Computed values

HfI4 adsorbed on a full inhibitor layer of butanal (bound by butanal → C4H7O* + ½ H2; 4.0 per nm²), less one molecule per cell, on bare W(110) (1.48 nm² cell) was studied in r2SCAN+rVV10, where its nearest-neighbor distance from the molecule's I to surface W equals 2.83 Å, its minimum interatomic distance between Hf of the adsorbed molecule and O of the inhibitor layer equals 2.05 Å, its Δz of the precursor's Hf from the undisturbed layer's top heavy atom, positive above it equals -0.5 Å and its total Bader charge of the adsorbed molecule equals 0.14 e.